Task: estimate the optB88-vdW//rev-vdW-DF2 result for SiCl<sub>2</sub> on Rh(111) (remark: the same calculation in rev-vdW-DF2 missed its lab check on binding energies).
Answer: G<sub>ads</sub> (harmonic), 10 Pa, 200 °C -2.04 eV, G<sub>ads</sub> (harmonic), 10 Pa, 300 °C -1.78 eV and G<sub>ads</sub> (harmonic), 10 Pa, 400 °C -1.53 eV

Q: What does LAK + Boltzmann transport with a constant mean free path give for LaIr2B2C (I4/mmm) (r2SCAN structure) (remark: the same calculation in r2SCAN missed its lab check)?
A: The low-field Hall coefficient R<sub>0</sub> for H ∥ a at T = 295 K is 3.50 ×10⁻¹⁰ m³/C, the low-field ordinary Hall coefficient R<sub>H</sub> at 295 K for B ∥ c is 2.24 ×10⁻¹⁰ m³/C and the direction-averaged ordinary low-field Hall coefficient R<sub>H</sub> at 295 K (negative for electrons) is 3.08 ×10⁻¹⁰ m³/C.